r2SCAN+rVV10//rev-vdW-DF2 run on dissociation of adsorbed N2 into 2 adsorbed N atoms on Ru(0001) (remark: the same calculation in rev-vdW-DF2 missed its lab check) finished: activation energy from the adsorbed reactant = 1.45 eV, transition-state energy referenced to the vapour-phase reactant = 0.61 eV
r2SCAN+rVV10//rev-vdW-DF2 run on AlF2(ads) → AlF(ads) + F(ads) on the Rh(211) surface (remark: the same calculation in rev-vdW-DF2 missed its lab check; the slab's lower magnetic state isn't used) finished: activation energy from the adsorbed reactant = 0.77 eV